DFT results

According to r²SCAN, the (100) surface of Sn5SSe4 (I4/mmm) (4.2 Å film) has a surface energy of 0.11 J/m2.
At the AM05 level, Cd3S3Te2Zn2 (Cm) (remark: doubtful) shows a harmonic average of the effective mass of holes over crystal directions of 0.249 m_e.
At the GGA-PBEsol level, I-site S in a sheet of calcium manganese iodide Ca2MnI6 (1 in 24) shows a total spin moment ms of the cell of 19 μB and a largest on-site spin moment of 4.500 μB.
At the r²SCAN level, intermetallic Fe11Co2Pt2Ni (Pmm2) shows a lattice parameter along the a axis of 4.103 Å, a cell parameter along the b axis of 5.815 Å and a lattice parameter c of 8.253 Å.